Q: What does r2SCAN-D4//ωB97X-D3(BJ) give for the gas-phase dissociative ionization e⁻ + GaCp3 → GaCp2⁺ + Cp + 2 e⁻ (remark: not checked against measurements)?
A: The 0 K thermochemical limit for the reaction is 8.28 eV.

Q: What does r2SCAN with half a core hole give for an O atom (neighbours Ga at 1.85 Å (which has 5 O), Zn at 1.93 Å (5 O), In at 2.06 Å (6 O)) in amorphous 1:2:1 indium-gallium-zinc oxide (defect-free, quenched sample 8, 1 eV broadening, energy scale calibrated to ZnO's measured peak) (remark: not checked against measurements; a learned potential made the glass)?
A: The O K-edge XAS peak cross-section (1st of 2 peaks) is 1.12 Mb and the σ_peak (O K-edge, 2nd of 2 peaks) is 0.45 Mb.

Task: estimate the LC-ωPBE-D3(BJ)/SMD//B3LYP-D4 result for Hf-O bond breaking by HCl(aq) in HfO₂ modeled as a HfF₃-OHf(OH)₃ cluster (3 further explicit waters, etchant at 1 mol/L, its parts already together, a path on which the metal first binds the new group) (remark: this method missed its lab check; the change with temperature is unreliable; the metal has fewer neighbors than in many solids, so may react far more easily than its film; the metal may hold too few waters; ωB97M-V's barriers on metals are below measured ones; forms with a further bridge, which can be much lower, were left out).
Answer: log10 of the per-bond transition state theory rate in s⁻¹ at 80 °C with 1 M preformed etchant complex 3.0

Q: What does optB88-vdW//rev-vdW-DF2 give for the surface reaction Al(CH₃)Cl_ads → AlCl_ads + CH₃_ads on NiAl(100), Al termination (remark: this method puts whole depositions too far uphill)?
A: The reaction energy E_rxn, non-interacting separate adsorbates is -0.48 eV.

Task: estimate the r2SCAN+rVV10 on r2SCAN geometries result for one impact of a neutral 25 eV Ar atom on α-quartz SiO₂(0001) with 9.7 geminal silanols per nm², after adding 2.8 HF per nm² (incident along the normal, on a line that passes 1.49 Å from H 2.4 Å above the top and 1.65 Å from O 1.6 Å above the top, slab at 0 K) (remark: not checked against measurements; a longer run might end differently; one trajectory, not a mean).
Answer: residual energy change ΔE (relaxed slab and departed species at rest minus unperturbed slab and free projectile) 1.46 eV

Q: What does harmonic transition-state theory on r2SCAN+rVV10//rev-vdW-DF2 give for the reaction O3* → O2* + O* on Rh(211) precovered with 7.5 O per nm² (1.07 nm² cell) (remark: the same calculation in rev-vdW-DF2 missed its lab check on clean surfaces' barriers; a stray imaginary mode, so a lower structure may lie near; an adsorbed state may be short-lived; it may split as it lands; the layer rearranges into a higher form than its reference, and a lower one may exist; no saddle, as the path falls straight to the products; the slab's lower magnetic state isn't used)?
A: The log10 k_fwd (s⁻¹) at 200 °C is 12.9, the log10 k_fwd (s⁻¹) at 300 °C is 12.8 and the log10 k_fwd (s⁻¹) at 400 °C is 12.8.

Task: estimate the r2SCAN meta-GGA result for a Ga atom (bonded to 4 O; 3.45 Å from the defect) at an O vacancy holding one H (charge +1; as H on metal; the missing O was bonded to 3 Ga; nearest metals Ga at 1.8 Å, Ga at 2.0 Å, Ga at 2.5 Å, Ga at 3.4 Å and In at 3.6 Å) in amorphous 1:4:1 indium-gallium-zinc oxide (remark: such values missed their lab check; a learned potential made the glass).
Answer: ⁷¹Ga quadrupolar coupling constant C_Q -13.0 MHz and asymmetry ηQ of the quadrupole coupling tensor 0.52

Task: estimate the r2SCAN meta-GGA result for an extra Rh atom in amorphous AlN (charge 0, mean over cells' lowest sites) (remark: this method missed its lab check; a learned potential made the glass).
Answer: first-neighbour distance of the Rh atom 2.06 Å

Task: estimate the HSE06-D3(BJ)//r2SCAN+rVV10 result for the etch step SF4(g) → F (on 3 Mo) + SF3 (near the surface, with no covalent bond to it) (SF4 breaking its S-F bond) on 1L MoS₂ with a top-layer S vacancy concentration of 1/16 (1.40 nm² cell) (remark: not checked against measurements).
Answer: reactant adsorption energy (negative if bound) -0.38 eV

Task: estimate the HSE06 hybrid DFT result for Cd on Ga's site next to interstitial F in wurtzite GaN in P63mc (charge -1, spin 1/2, about C1 symmetry, nucleus: N with 4 Ga at 1.94 to 1.96 Å, 2.78 Å from the atom with the most spin).
Answer: PAW-sphere p spin population of the atom 0.061 electrons

Q: What does ωB97M-V//ωB97X-D3(BJ) give for the gas-phase dissociation NbF5(PMe3) → NbF5 + PMe3 (remark: not checked against measurements)?
A: The dissociation energy at 0 K is 1.13 eV.

Q: What does HSE06-D3(BJ)//r2SCAN+rVV10 with a CCSD(T) cluster correction give for the reaction N-Si(SiCl3)(NH2)2* + NH3 → N-Si(NH2)3* + SiHCl3 (co-reactant's ligand exchange; following N-H* + Si2Cl6 → N-Si(SiCl3)Cl2* + HCl and then N-Si(SiCl3)Cl2* + NH3 → N-Si(SiCl3)Cl(NH2)* + HCl and then N-Si(SiCl3)Cl(NH2)* + NH3 → N-Si(SiCl3)(NH2)2* + HCl; the grafted Si is bonded to one NH of the surface; SiCl3 = trichlorosilyl) on β-Si₃N₄(0001) slab with 6.0 NH₂ and 6.0 NH surface sites per nm² (1.50 nm² cell) (remark: not checked against measurements)?
A: The reactant adsorption energy (negative if bound) is -0.38 eV, the reaction energy with reactants and products at infinite separation is -0.38 eV, the energy change on going from infinitely separated reactants to surface-bound products, before any desorb is -0.97 eV and the energy change on desorption of the product molecule (adsorbed → gas) is 0.59 eV.